Relaxed structures from a DFT study of interstitial Ni at the P core of the 30° Shockley partial in InP (F-43m)

They can include metastable forms and reference structures, such as a clean host or a free molecule. Learned potentials proposed many of the starting structures, and made any amorphous part.

The defect in the dipole's cell (In288NiP288, charge -1, net moment 1 μB), relaxed in r2SCAN:
577
Lattice="22.3452 -20.4671 0.9988 21.172 20.4671 -0.9253 0 0 16.707" pbc="T T T"
P 13.009 9.786 -0.412
In 27.557 7.225 -0.255
P 27.524 9.782 -0.251
In 15.437 10.627 -0.279
In 29.918 10.664 -0.332
P 15.47 13.189 -0.251
P 17.9 6.385 -0.234
P 25.151 6.376 -0.197
In 20.317 7.226 -0.196
P 20.292 9.783 -0.208
In 22.705 10.633 -0.201
P 22.712 13.19 -0.157
In 17.894 14.039 -0.171
In 25.121 14.05 -0.188
P 17.966 16.596 -0.075
P 25.165 16.607 -0.1
In 20.39 17.465 -0.051
In 15.815 0.424 0.024
P 13.457 -0.446 0.075
In 28 -2.982 0.229
In 13.498 -2.993 0.296
P 32.978 -3.745 0.365
In 11.167 -6.459 0.519
In 32.952 -6.325 0.479
P 8.745 -7.262 0.637
P 11.138 -3.925 0.554
In 6.397 -2.981 0.758
In 35.418 -2.932 0.849
P 6.514 -0.422 0.886
In 4.147 0.443 1.003
P 42.952 -0.444 1.102
Ni 10.097 -0.904 1.194
In 40.562 0.422 1.169
P 4.413 2.994 1.249
P 35.618 -0.4 1.282
In 6.858 3.835 1.304
P 6.923 6.396 1.413
In 35.927 3.883 1.52
P 35.972 6.433 1.56
In 9.366 7.197 1.603
P 11.882 2.911 1.702
P 33.522 3.125 1.69
In 31.15 7.289 1.705
P 31.134 9.833 1.736
In 11.798 10.667 1.658
In 14.293 3.806 1.832
P 14.245 6.371 1.754
P 28.767 6.385 1.828
In 16.667 7.22 1.843
P 16.656 9.781 1.819
In 26.313 10.622 1.844
P 19.192 2.974 1.942
In 28.83 3.825 1.887
P 21.529 6.375 1.899
In 23.94 7.22 1.892
P 23.905 9.775 1.885
In 19.076 10.629 1.879
P 19.095 13.188 1.921
P 26.301 13.174 1.889
In 21.51 14.044 1.939
P 31.266 -0.457 1.975
P 26.432 2.968 1.953
In 21.601 3.82 1.961
P 21.569 16.601 2.034
In 23.983 17.473 2.007
P 16.974 -0.432 2.149
P 24.184 -0.444 2.099
In 12.186 0.385 2.136
In 19.362 0.423 2.11
In 26.582 0.414 2.065
P 19.529 -17.486 2.301
In 21.937 -16.623 2.252
P 22.008 -14.064 2.336
In 24.425 -13.212 2.339
In 21.998 -6.394 2.334
P 21.933 -3.839 2.253
In 17.096 -2.984 2.284
In 24.345 -2.995 2.262
In 33.508 0.658 2.332
In 17.203 -13.195 2.399
P 24.448 -10.653 2.369
P 17.205 -10.641 2.426
In 19.613 -9.795 2.374
In 26.869 -9.809 2.412
P 19.588 -7.24 2.353
P 26.86 -7.249 2.379
In 14.755 -6.398 2.443
P 14.703 -3.846 2.383
P 29.236 -3.842 2.351
In 31.655 -2.955 2.39
In 29.282 -6.4 2.454
P 31.731 -10.69 2.553
In 12.379 -9.817 2.561
P 12.363 -7.271 2.603
P 34.166 -7.223 2.595
In 7.53 -6.447 2.741
In 9.927 -3.111 2.701
In 36.6 -6.404 2.826
P 7.524 -3.906 2.829
P 36.659 -3.844 2.92
In 39.106 -3.013 3.019
In 7.749 0.418 2.981
P 2.974 -0.434 3.092
P 39.367 -0.464 3.239
In 0.586 0.431 3.152
P 10.041 -0.551 3.327
In 36.978 0.369 3.352
P 8.082 2.954 3.394
P 37.098 2.953 3.573
In 10.559 3.696 3.723
P 10.578 6.293 3.714
In 34.777 7.266 3.665
In 32.382 3.984 3.806
P 32.347 6.512 3.797
In 12.993 7.198 3.822
P 13.006 9.776 3.765
In 29.928 10.647 3.841
P 17.893 6.374 3.943
In 27.559 7.231 3.919
P 27.526 9.785 3.924
In 15.43 10.628 3.897
P 15.456 13.193 3.927
P 15.543 2.958 3.953
P 30.039 2.964 3.962
In 17.958 3.817 4.015
In 25.222 3.819 4.034
P 25.155 6.375 3.977
In 20.311 7.22 3.982
P 20.288 9.777 3.968
In 22.701 10.629 3.977
P 22.71 13.186 4.019
In 17.881 14.037 4.01
In 25.118 14.045 3.99
In 30.126 0.385 4.103
P 22.821 2.968 4.056
P 17.943 16.595 4.115
P 25.161 16.602 4.081
In 20.364 17.464 4.13
P 27.738 -0.455 4.191
P 20.594 -0.439 4.192
In 15.751 0.41 4.232
In 22.984 0.416 4.179
P 23.127 -17.477 4.339
In 25.549 -16.616 4.34
In 20.722 -2.991 4.335
P 13.361 -0.439 4.319
In 18.316 -16.632 4.398
P 25.63 -14.056 4.431
In 20.799 -13.212 4.429
P 23.212 -7.246 4.43
In 18.381 -6.396 4.444
P 18.322 -3.844 4.366
P 25.568 -3.849 4.37
In 27.987 -2.997 4.413
P 18.391 -14.069 4.474
In 28.057 -13.211 4.495
P 20.816 -10.652 4.461
P 28.092 -10.647 4.513
In 16.003 -9.801 4.525
In 23.23 -9.803 4.454
P 15.98 -7.251 4.513
In 25.631 -6.404 4.456
P 32.991 -3.734 4.539
In 13.507 -2.984 4.475
P 13.604 -10.66 4.62
In 30.522 -9.802 4.621
P 30.535 -7.227 4.562
In 11.156 -6.445 4.713
In 32.955 -6.318 4.654
P 8.745 -7.274 4.812
P 11.137 -3.895 4.776
In 6.394 -2.991 4.943
In 35.457 -2.975 5.02
P 6.55 -0.432 5.089
In 33.594 0.651 5.129
In 4.172 0.44 5.197
P 42.88 -0.443 5.29
In 40.491 0.424 5.371
P 4.413 2.993 5.428
P 35.838 -0.476 5.485
In 6.86 3.827 5.475
P 6.922 6.389 5.59
In 35.953 3.889 5.678
P 35.98 6.437 5.741
In 9.363 7.196 5.771
In 11.795 10.666 5.831
P 11.833 2.866 5.888
P 33.566 3.101 5.863
P 14.228 6.343 5.931
In 31.143 7.289 5.906
P 31.134 9.829 5.922
In 14.267 3.771 6.006
In 28.819 3.827 6.029
P 28.76 6.385 6.002
In 16.653 7.205 6.017
P 16.648 9.768 5.992
In 26.315 10.619 6.021
P 19.202 2.973 6.115
P 26.423 2.967 6.127
In 21.61 3.821 6.137
P 21.533 6.375 6.074
In 23.943 7.219 6.065
P 23.906 9.774 6.061
In 19.069 10.618 6.054
P 19.09 13.177 6.094
P 26.303 13.172 6.066
In 21.504 14.037 6.113
P 31.472 -0.386 6.179
P 21.556 16.595 6.204
In 23.963 17.471 6.178
P 17.027 -0.445 6.289
P 24.159 -0.448 6.292
In 19.403 0.424 6.269
In 26.547 0.413 6.266
In 21.918 -16.618 6.431
P 21.932 -3.842 6.438
In 24.342 -2.998 6.444
In 12.095 0.355 6.436
P 19.508 -17.484 6.479
P 22 -14.059 6.514
In 24.416 -13.203 6.517
P 24.447 -10.644 6.546
P 19.587 -7.241 6.537
In 21.997 -6.396 6.515
P 14.737 -3.873 6.533
P 29.261 -3.819 6.525
In 17.122 -2.997 6.453
In 17.209 -13.193 6.575
P 17.207 -10.64 6.61
In 19.614 -9.796 6.554
In 26.87 -9.799 6.592
P 26.868 -7.238 6.557
In 14.775 -6.422 6.609
In 29.293 -6.382 6.63
In 31.684 -2.91 6.566
P 31.729 -10.692 6.727
In 12.391 -9.863 6.723
P 12.394 -7.327 6.741
P 34.162 -7.225 6.771
In 7.534 -6.452 6.913
In 9.94 -3.12 6.917
In 36.595 -6.409 7.015
P 7.531 -3.908 7.008
P 36.645 -3.851 7.127
In 39.083 -2.998 7.209
P 2.933 -0.435 7.244
In 7.658 0.429 7.231
In 0.559 0.438 7.306
P 39.304 -0.445 7.461
In 36.915 0.45 7.606
P 8.082 2.953 7.577
P 9.925 -0.639 7.704
P 37.096 3.005 7.766
In 10.561 3.721 7.911
P 10.574 6.308 7.889
In 34.77 7.259 7.85
P 13.005 9.779 7.939
In 32.367 3.898 7.956
P 32.357 6.45 7.967
In 12.995 7.203 7.996
In 29.915 10.642 8.02
P 15.558 2.965 8.121
P 30.001 2.996 8.129
P 17.897 6.381 8.117
In 27.555 7.218 8.099
P 20.287 9.778 8.145
P 27.519 9.773 8.101
In 15.433 10.622 8.073
P 15.464 13.184 8.103
In 30.182 0.449 8.209
P 22.822 2.967 8.237
In 17.97 3.826 8.183
In 25.226 3.818 8.214
P 25.149 6.373 8.156
In 20.315 7.222 8.157
In 22.701 10.626 8.152
P 22.702 13.182 8.195
In 17.887 14.035 8.184
In 25.11 14.035 8.163
P 25.132 16.589 8.249
P 27.789 -0.438 8.34
P 17.954 16.592 8.281
In 20.374 17.463 8.308
P 13.514 -0.492 8.411
P 20.571 -0.437 8.389
In 15.854 0.428 8.36
In 22.965 0.414 8.373
P 23.12 -17.473 8.511
In 25.544 -16.608 8.512
P 25.58 -3.84 8.547
In 20.718 -2.99 8.519
In 18.326 -16.62 8.585
P 25.625 -14.051 8.605
In 20.8 -13.207 8.611
P 20.82 -10.648 8.64
In 23.233 -9.799 8.633
P 23.218 -7.242 8.608
In 18.376 -6.397 8.628
In 25.636 -6.396 8.633
P 18.317 -3.843 8.556
In 13.557 -3.04 8.632
In 28 -2.983 8.583
P 18.393 -14.06 8.656
In 28.056 -13.218 8.671
P 28.09 -10.652 8.69
In 15.995 -9.805 8.708
P 15.973 -7.252 8.702
P 30.531 -7.23 8.738
P 32.977 -3.745 8.719
P 13.591 -10.658 8.817
In 30.519 -9.805 8.795
In 32.951 -6.325 8.832
In 11.186 -6.574 8.851
P 11.237 -4.061 8.856
P 8.743 -7.285 8.984
In 6.353 -3.007 9.103
In 35.417 -2.931 9.203
P 6.384 -0.446 9.242
In 4.052 0.468 9.365
P 42.922 -0.446 9.475
In 40.54 0.424 9.532
P 35.62 -0.399 9.638
P 4.404 3.004 9.603
In 6.864 3.824 9.659
P 6.922 6.385 9.771
In 35.928 3.881 9.881
P 35.973 6.431 9.928
P 9.974 -0.641 9.957
P 11.896 2.92 10.043
P 33.522 3.124 10.046
In 9.362 7.2 9.952
In 11.797 10.667 10.009
P 14.248 6.378 10.104
In 31.15 7.285 10.06
P 31.135 9.83 10.092
In 14.308 3.818 10.178
In 28.831 3.824 10.242
P 28.766 6.384 10.183
In 16.672 7.223 10.196
In 23.942 7.223 10.245
P 16.657 9.782 10.172
P 23.91 9.779 10.237
In 19.077 10.629 10.233
In 26.318 10.628 10.196
P 26.313 13.183 10.236
P 31.267 -0.457 10.331
P 19.193 2.974 10.293
P 26.433 2.968 10.308
In 21.604 3.82 10.313
P 21.531 6.376 10.252
P 19.094 13.187 10.274
In 21.509 14.041 10.294
In 12.257 0.401 10.416
In 26.585 0.414 10.423
P 21.563 16.598 10.388
In 23.974 17.467 10.361
P 16.973 -0.434 10.5
P 24.188 -0.443 10.462
In 19.364 0.424 10.467
In 21.925 -16.617 10.612
P 21.936 -3.84 10.616
In 17.113 -2.987 10.641
In 24.348 -2.994 10.62
P 19.519 -17.484 10.658
P 22.002 -14.059 10.693
In 24.417 -13.207 10.699
P 24.445 -10.648 10.725
In 19.614 -9.797 10.733
P 19.59 -7.242 10.716
P 26.858 -7.246 10.734
In 22 -6.395 10.692
P 14.725 -3.859 10.743
P 29.235 -3.842 10.705
In 31.655 -2.954 10.744
In 33.51 0.658 10.688
In 17.203 -13.196 10.758
P 17.206 -10.642 10.789
In 26.866 -9.805 10.768
In 14.763 -6.412 10.797
In 29.281 -6.399 10.808
In 9.974 -3.102 10.828
P 31.728 -10.689 10.904
In 12.384 -9.832 10.926
P 34.164 -7.223 10.948
P 12.372 -7.288 10.967
In 7.542 -6.43 11.081
P 7.566 -3.88 11.143
In 36.598 -6.404 11.18
In 7.822 0.421 11.163
P 36.657 -3.845 11.275
In 39.103 -3.014 11.378
P 2.944 -0.44 11.459
In 0.565 0.436 11.52
P 39.362 -0.466 11.606
In 36.974 0.367 11.713
P 8.144 2.926 11.73
P 37.097 2.951 11.932
In 34.776 7.277 12.03
In 10.607 3.73 12.077
P 10.587 6.315 12.062
P 13.01 9.786 12.117
In 32.383 3.988 12.162
P 32.348 6.516 12.154
In 13.006 7.211 12.175
In 29.929 10.663 12.192
P 15.543 2.974 12.303
P 30.04 2.967 12.317
P 17.897 6.377 12.296
P 25.156 6.379 12.331
In 20.315 7.223 12.335
In 27.561 7.238 12.272
P 20.293 9.781 12.322
P 27.529 9.793 12.277
In 15.435 10.634 12.25
In 22.707 10.633 12.33
P 15.459 13.198 12.28
In 25.132 14.052 12.339
P 22.82 2.97 12.411
In 17.964 3.819 12.367
In 25.221 3.822 12.388
P 22.721 13.192 12.371
In 17.885 14.039 12.366
P 25.189 16.611 12.419
P 27.74 -0.454 12.548
In 15.706 0.426 12.548
In 22.978 0.417 12.536
In 30.128 0.387 12.458
P 17.949 16.597 12.471
In 20.372 17.463 12.489
P 13.295 -0.445 12.606
P 20.584 -0.438 12.552
P 23.126 -17.474 12.693
In 25.549 -16.612 12.698
P 18.317 -3.84 12.733
P 25.57 -3.848 12.727
In 20.719 -2.989 12.695
In 18.314 -16.632 12.757
P 18.39 -14.069 12.833
P 25.628 -14.054 12.787
In 20.797 -13.211 12.789
In 28.056 -13.211 12.85
P 20.817 -10.652 12.819
In 23.23 -9.802 12.812
P 23.213 -7.245 12.788
In 18.378 -6.393 12.803
In 25.632 -6.403 12.812
In 13.488 -2.996 12.807
In 27.989 -2.996 12.769
P 28.093 -10.647 12.865
In 16.002 -9.795 12.886
P 15.975 -7.244 12.88
P 30.535 -7.227 12.915
P 32.99 -3.734 12.893
P 13.6 -10.646 12.997
In 30.523 -9.802 12.975
In 11.13 -6.374 13.023
In 32.955 -6.318 13.008
P 11.082 -3.802 13.016
P 8.74 -7.255 13.16
In 6.428 -2.985 13.268
P 6.679 -0.427 13.332
In 35.455 -2.976 13.375
In 4.262 0.432 13.486
In 33.593 0.652 13.486
P 42.886 -0.445 13.662
In 40.496 0.423 13.735
P 35.834 -0.478 13.844
P 4.443 2.986 13.767
In 6.89 3.815 13.815
P 6.935 6.381 13.93
In 35.953 3.892 14.035
P 35.981 6.44 14.099
In 9.371 7.199 14.129
P 11.874 2.925 14.235
P 33.565 3.103 14.218
In 11.798 10.669 14.186
P 14.245 6.374 14.286
In 31.144 7.306 14.26
P 16.658 9.783 14.346
P 31.131 9.849 14.275
In 14.295 3.811 14.368
In 28.819 3.834 14.383
P 21.533 6.376 14.429
P 28.763 6.393 14.355
In 16.669 7.222 14.372
In 23.944 7.223 14.42
P 23.91 9.779 14.415
In 19.079 10.629 14.408
In 26.319 10.629 14.376
P 19.103 13.187 14.447
P 26.31 13.183 14.42
P 31.472 -0.385 14.534
P 19.195 2.975 14.471
P 26.424 2.97 14.48
In 21.606 3.82 14.492
In 21.518 14.046 14.466
In 24.001 17.478 14.526
P 16.966 -0.432 14.626
P 24.158 -0.447 14.645
In 19.36 0.423 14.614
In 26.545 0.416 14.619
P 21.586 16.603 14.555
In 12.128 0.411 14.72
P 19.513 -17.484 14.834
In 21.923 -16.62 14.788
P 21.93 -3.841 14.795
In 17.087 -2.984 14.805
In 24.341 -2.996 14.799
P 22.003 -14.061 14.87
In 17.209 -13.19 14.932
In 24.418 -13.204 14.876
P 24.45 -10.645 14.901
In 19.614 -9.793 14.911
In 26.872 -9.799 14.945
P 19.586 -7.239 14.894
P 26.87 -7.238 14.91
In 21.996 -6.395 14.871
P 14.691 -3.842 14.898
P 29.263 -3.819 14.879
In 31.684 -2.91 14.92
P 17.207 -10.637 14.967
In 14.752 -6.394 14.963
In 29.295 -6.382 14.984
P 31.732 -10.69 15.08
In 12.372 -9.792 15.077
P 12.348 -7.24 15.09
P 34.164 -7.222 15.125
In 9.927 -3.035 15.198
In 7.539 -6.43 15.27
In 36.598 -6.407 15.369
P 7.541 -3.887 15.351
P 36.647 -3.85 15.481
In 7.743 0.456 15.52
In 39.086 -2.998 15.563
P 3.023 -0.428 15.566
In 0.626 0.431 15.649
P 10.012 -0.559 15.706
P 39.305 -0.446 15.819
P 8.094 2.979 15.931
In 36.916 0.449 15.961
P 37.099 3.004 16.118
P 10.582 6.313 16.245
In 34.764 7.28 16.196
In 10.575 3.723 16.27
In 32.366 3.904 16.308
P 32.356 6.457 16.318
In 12.999 7.21 16.355
P 15.557 2.971 16.483
P 30.001 2.999 16.481
In 17.966 3.829 16.543
In 30.181 0.452 16.562
P 22.82 2.968 16.591
In 25.224 3.82 16.568
P 20.553 -0.435 16.728
P 27.789 -0.437 16.691
In 22.952 0.414 16.719
P 23.14 -17.478 16.859
In 18.33 -16.622 16.939
In 25.566 -16.622 16.859
P 18.298 -3.835 16.901
P 25.581 -3.84 16.899
In 20.703 -2.987 16.868
P 18.396 -14.061 17.009
P 25.636 -14.062 16.954
In 20.803 -13.208 16.965
In 28.065 -13.222 17.015
P 28.094 -10.655 17.038
P 20.822 -10.649 16.993
In 23.235 -9.799 16.987
P 15.959 -7.238 17.049
P 23.22 -7.242 16.961
In 18.365 -6.389 16.977
In 25.637 -6.397 16.986
In 15.989 -9.792 17.059
P 30.533 -7.232 17.093
P 13.581 -10.633 17.155
In 30.522 -9.806 17.15
